Calculated properties

Ge9Pd25 [P-3] was studied in r2SCAN+rVV10, where its density of states within about 0.4 eV of the Fermi level equals 0.408 states/eV per atom.